First-principles data

We ran PET-OMat-S (machine-learned potential) on chalcopyrite zinc silicon diarsenide (I-42d, tetragonal) and found that its formation enthalpy is -0.19 eV/atom. Measurements on it find a formation enthalpy of -92.9 kJ/mol. When vanadium monoantimonide (P6/mmm, hexagonal) is calculated with LAK (remark: doubtful: it includes the strain energy of another functional's geometry), the formation enthalpy is -0.08 eV/atom. We ran vdW-DF-cx on Y4O (C2/c, monoclinic) (remark: doubtful: it includes the strain energy of another functional's geometry) and found that its formation enthalpy is -1.19 eV/atom. We ran DFT-HSE06 on InGaAl2Sb2As2 (P222, orthorhombic) (2/2 SL) (remark: doubtful: it includes the strain energy of another functional's geometry) and found that its formation enthalpy is 0.00 eV/atom. We ran DFT-PBEsol on Pt2InGaSi2 (P-4m2, tetragonal) (1/1 SL) and found that its formation enthalpy is -0.53 eV/atom. We ran DFT (LDA) on Cu3Ag3In2 (R-3m, rhombohedral) (1/1 SL) (remark: doubtful: it includes the strain energy of another functional's geometry) and found that its formation enthalpy is 0.06 eV/atom. When zircon-type scandium orthovanadate is calculated with DFT-PBEsol, the formation enthalpy is -2.98 eV/atom. When HfTaCr4 (F-43m, cubic) is calculated with DFT-HSE06, the formation enthalpy is 0.62 eV/atom. We ran DFT-r2SCAN on CdSe (P63/mmc) and found that its formation enthalpy is -0.62 eV/atom. When CdSe (α, P63mc) is measured, the formation enthalpy is -0.7623 eV/atom (298.15 K, third-law evaluation, Knudsen effusion vapour pressure). We ran MACE-MPA-0 (machine-learned potential) on Ga4AsPSb2 (R-3m) (2 + 2 superlattice) and found that its formation enthalpy is -0.02 eV/atom. When Nb5RuSi2 (P-4m2, tetragonal) is calculated with MS-B86bl (remark: doubtful: it includes the strain energy of another functional's geometry), the formation enthalpy is -0.47 eV/atom. When IrSnS (P21/c, monoclinic) is calculated with r²SCAN+SOC, the formation enthalpy is -0.51 eV/atom.